Calculated properties

## half-Heusler LiMgSb [F-43m]
r²SCAN+rVV10 results
magnetic moment: 0.00 Bohr magnetons per atom

## Au₂Ni₉O₁₃ [Cm]
r2SCAN results
theoretical density: 7.44 g/cm3
energy relative to competing phases: 70 meV per atom
cohesive energy: 4.52 eV atom⁻¹
N(EF): 0.26 per eV per atom

## cubic Heusler GaMnNi₂
r2SCAN results
magnetic moment: 1.19 Bohr magnetons per atom
lab value: saturation moment per atom = 1.05 μB

## RhCo₂ [I4/mmm], H at an interstitial site
r2SCAN results
H–host binding energy for a single guest atom: -0.32 eV
excess volume of the cell with one added H atom over the pristine cell: 1.6 Å^3
total magnetic moment of the cell with one extra H atom relative to the pristine cell: -0.49 μB
net moment loss −ΔM on addition of one H atom: 0.49 μB

## HfTi2Fe6Si3 [Immm]
HSE06 results
theoretical energy band gap: 2.03 eV

## Pb2V2O7 [C2/m], (010) surface
r2SCAN results
surface energy: 0.19 J/m^2

## BeTi₃Ge₄Sb₂ [P4/nmm]
r2SCAN results
bulk modulus: 113 GPa

## RuSc₃C₄ [Immm], (112) surface plane
PBEsol results
work function φ: 3.55 eV